DFT results

Compound, Symmetry, Case, Theory, Result
cristobalite-type GeO2, "P4_12_12, #92", "(001) surface, 9.0 Å film", PBE0@PBE, ionization potential 9.88 eV
HfZrTi2N4, "I-4m2, #119", "point defect v_Ti⁰ (site 2 of 2), 32-atom cell", DFT (PBE), density of electronic states g(E) within roughly 0.4 eV on either side of the Fermi level 0.365 states/eV per atom
Cd6Te3S2Se, "Cm, #8", -, PET-OMat-S (machine-learned potential), formation energy -0.53 eV per atom
Na3AlP2, "C2/c, #15", "point defect v_Na⁰ (6-fold site), 24-atom cell, from the pure elements", DFT (PBEsol), E_form 1.76 eV